Experiment gives Cu2ZnSiTe4 (I-42m) a band gap of 1.47 eV (stannite, 300 K, direct). At the r²SCAN+rVV10 level, stannite-type Cu<sub>2</sub>ZnSiTe<sub>4</sub> shows a calculated min. direct gap of 0.61 eV.
According to r²SCAN, Ba<sub>8</sub>La<sub>15</sub>SbO<sub>32</sub>(10-11) surface (R-3m) (remark: may be polar) has a surface energy of 0.82 J/m^2.
According to r²SCAN, CuZn<sub>18</sub>W<sub>17</sub>N<sub>36</sub> (P3m1) has a ΔH<sub>f</sub> of -0.34 eV atom⁻¹.
At the r²SCAN+rVV10 level, Pb23FeSn8Te32 (Cm) shows a ΔH<sub>f</sub> of -0.41 eV atom⁻¹.
According to r²SCAN, A15 Ti<sub>3</sub>Ir has a ΔH<sub>f</sub> of -0.62 eV atom⁻¹.
At the r²SCAN+rVV10 level, Mg5O4(OH)2 (R-3m) shows a bulk modulus K of 111 GPa.
At the r²SCAN level, ThIr<sub>3</sub>(02-21) surface (R-3m) shows a surface energy of 2.10 J/m^2.
At the the study of a defect in HSE06 (with r²SCAN+rVV10's lattice and size correction) level, the Zr<sub>Mg</sub> defect in MgBeTe<sub>2</sub> (I-42d) shows a HSE06 donor ionization energy of 1.22 eV and a HSE06 depth of the defect's deepest level from the nearer band edge of 1.22 eV.